| formula | system | method | remark | result |
|---|---|---|---|---|
| (101) surface of α-cristobalite SiO2 with a single-silanol density of 4.9 nm⁻² | etch step (*O)3GeF + HCl(g) → (*O)2GeClF + *OH (HCl breaking the Ge-O back bond; Ge in place of the reacting Si atom), 1.63 nm² cell | transition-state theory on HSE06-D3(BJ)//r2SCAN+rVV10 with a CCSD(T) cluster correction | r2SCAN+rVV10 missed its lab check on barriers | log10 of the rate of crossing the barrier in s⁻¹ (from the gas at 1 Torr, per free site, 25 °C) -12.8; log10 of the rate of crossing the barrier in s⁻¹ (from the gas at 1 Torr, per free site, 250 °C) -6.3; log10 of the rate of crossing the barrier in s⁻¹ (from the gas at 1 Torr, per free site, 600 °C) -2.7; log10 of the rate constant of crossing the barrier in s⁻¹ (from the adsorbed state, 25 °C) -7.7; log10 of the rate constant of crossing the barrier in s⁻¹ (from the adsorbed state, 250 °C) 0.5; log10 of the rate constant of crossing the barrier in s⁻¹ (from the adsorbed state, 600 °C) 4.8 |
| chlorine-passivated Si(100)-2×1 surface with one chlorine atom on each dimer atom | etch step Cl2(g) → Cl (on a further Si) + Cl (on a further Si), with the surface's Si-Si parted (the first reaction of Cl2 near the C-Si back bond of (*Si)2CCl2; once the site has reacted with 1 Cl2; C in place of the reacting Si atom), 1.18 nm² cell | transition-state theory on RPBE//r2SCAN+rVV10 | r2SCAN+rVV10 missed its lab check on barriers; another bond may react more easily; includes the strain of a crowded layer | log10 of the rate of crossing the barrier in s⁻¹ (from the gas at 1 Torr, per free site, 25 °C) -20.4; log10 of the rate of crossing the barrier in s⁻¹ (from the gas at 1 Torr, per free site, 250 °C) -10.7; log10 of the rate of crossing the barrier in s⁻¹ (from the gas at 1 Torr, per free site, 600 °C) -5.4 |